Computed values

Task: estimate the HSE06 result for GaRuF$_{6}$ (R$\bar{3}$).
Answer: c$_{44}$ 62.17 GPa, maximum local spin moment 0.745 Bohr magnetons, ν$_{H}$ 0.132, longitudinal wave speed c$_{L}$ in a polycrystal 4.348 km/s, v$_{t}$ (polycrystal) 2.832 km/s and elastic Debye temperature θ$_{D}$ 398.5 K

Q: What does r²SCAN give for Nb$_{3}$HfO$_{8}$ (R$\bar{3}$m)?
A: The DOS near E$_{F}$ (about ±0.4 eV) is 0.791 states/eV per atom.